Calculated properties

We ran LDA on a (010)-oriented MgCdZn2Se4 surface [Cm] (4.1 Å film) and found that its electron affinity is 3.67 eV.